The reaction O-[C4H12NSi]* + MoOF4 → O-MoOF3* + [C4H12NSi]F at a full inhibitor layer of bis(dimethylamino)dimethylsilane (bound by SiMe2(NMe2)2 + H* → SiC4H12N* + C2H7N; 2.1 per nm²) on a-SiO2 with an OH site density of 4.1 sites/nm² (supercell area of 1.45 nm²) was studied in rev-vdW-DF2//r²SCAN+rVV10 (remark: not checked against measurements; one patch of a glass that a learned potential made; the slab has a lower form), where its transition-state energy relative to the separated reactants equals 1.15 eV, its energy barrier with respect to the adsorbed state equals 2.06 eV, its energy change of reaction from isolated reactants to adsorbed products equals 0.21 eV and its reaction energy between isolated reactants and isolated products equals 0.15 eV.